Simulation summary

At the r²SCAN+rVV10 level, a shorted BaTiO3 FeCAP (P4mm phase, (001) orientation) with SrO-terminated SrRuO3(001) on both sides (21 cation planes thick, ending in TiO2, cubic perovskite SrRuO3 strained to fit the film, abrupt single-domain model, planes counted from the interface that the polarization points away from) (remark: not checked against measurements) shows a mean Bader charge per cation in cation plane 19 of 2.30 e, a mean Bader charge per cation in cation plane 20 of 1.56 e and a mean Bader charge per cation in cation plane 21 of 2.29 e.